orthorhombic ordered CsYMg₀.₅Cd₀.₅Se₃ (Amm2) / DFT (PBEsol) / S-wave velocity of the polycrystalline material 1.789 km/s / Debye temperature Θ_D from the average sound velocity 189.0 K
monoclinic LiAgAl₂Te₃Se (Cm) / PET-OMat-S (machine-learned potential) / S-wave velocity of the polycrystalline material 1.846 km/s / Debye temperature Θ_D from the average sound velocity 200.2 K